rhombohedral BaCaPdGa in R3m, No. 160
functional: WC
remark: doubtful: it includes the strain energy of another functional's geometry
formation energy: -0.53 eV/atom

BaZrPt in P4/nmm
functional: PBEsol
resistivity times mean free path, ρλ (in the basal plane): 13.04 10⁻¹⁶ Ω m²
resistivity times mean free path, ρλ (along c): 21.47 10⁻¹⁶ Ω m²
Poisson's ratio (Hill average): 0.336
longitudinal speed of sound in a polycrystal: 3.188 km/s
transverse speed of sound in a polycrystal: 1.586 km/s
elastic Debye temperature: 175.1 K